DFT results

| Crystal | Space group | Theory | Result |
|---|---|---|---|
| tetragonal MgMn2N2 | P42/nmc, no. 137 | r2SCAN | K0 112 GPa |
| cubic Mn2NiGa | Fm-3m, no. 225 | r2SCAN | net magnetic moment μ 2.07 Bohr magnetons per atom |
| rhombohedral Al6WO12 | R-3, no. 148 | r2SCAN | bulk modulus of elasticity 258 GPa; modulus of rigidity (G) 170 GPa; Young modulus 417 GPa |
| tetragonal Li6Mn2ON2S | P4mm, no. 99 | r2SCAN | modulus of rigidity (G) 45 GPa; Young modulus 112 GPa |